F atom adsorbed on Mo(110) at a F precoverage of 3.6 nm⁻², 1.12 nm² of surface per periodic cell; rev-vdW-DF2; shortest F–Mo bond length between adsorbate and surface: 2.11 Å